Computed values

According to r2SCAN+rVV10, a metal-ferroelectric-metal stack of (001)-oriented P4mm PbZr0.5Ti0.5O3 and Ir(001) electrodes at zero bias (16 cation planes thick, ending in (Zr,Ti)O2 below and PbO above, ordered alloy, fcc Ir strained to fit the film, abrupt single-domain model, polarized toward the top interface, at the interface that the polarization points away from) (remark: not checked against measurements) has an area-normalised count of contacts from film titanium to electrode iridium of 12.6 per nm², a d_min(Ti_film–Ir_electrode) of 3.12 angstrom and an average contact length d_avg from titanium in the film to iridium in the electrode of 3.13 angstrom.